Calculated properties

Compound	Space group	Case	Theory	Calculated electronic band gap [eV]
Ga2In2PSb3	R-3m, rhombohedral	(11-20) face, slab thickness = 4.0 Å	DFT-r2SCAN	0.00
Nb	-	(001) film, about 14 Å thick	DFT-HSE06	0.00
NiCo4Ru	Amm2, orthorhombic	(110) face, slab thickness = 5.3 Å	WC	0.00
Zn3SrBa2O6	C2, monoclinic	-	DFT-HSE06	3.91
MnCuRbS2	I-4m2, tetragonal	-	DFT-r2SCAN	1.12
Ga3CoZr2	-	(10-10) thin film, thickness t ≈ 9 Å (ordered-cell indices), Sn substitution at the outermost Ga sites	DFT-HSE06	0.00
Sn2InAg3	Cmcm, orthorhombic	(010) face, slab thickness = 12.8 Å	HSEsol	0.00
NiPdY4	C2/c, monoclinic	(001) face, slab thickness = 10.2 Å	AM05	0.00